Simulation summary

1. Mg8Sn3Ge (Pm-3m): WC (remark: doubtful: it includes the strain energy of another functional's geometry) energy of mixing from Mg2Ge and Mg2Sn in the Fm-3m structure 10.85 meV/atom
2. Mg8SnGe3 (Pm-3m): HSE06 (remark: doubtful: it includes the strain energy of another functional's geometry) energy of mixing from Mg2Ge and Mg2Sn in the Fm-3m structure 14.73 meV/atom